Calculated properties

MoTa3 [No. 51]
functional: r2SCAN
elastic constant (C44): 74.1 GPa
elastic constant (C55): 80.6 GPa
elastic constant (C66): 49.7 GPa

Mn2Pt9Al [P4/mmm]
functional: r2SCAN
elastic constant (C11): 320 GPa
elastic constant (C12): 188 GPa
elastic constant (C13): 190 GPa
elastic constant (C33): 323 GPa
elastic constant (C44): 108 GPa
elastic constant (C66): 109 GPa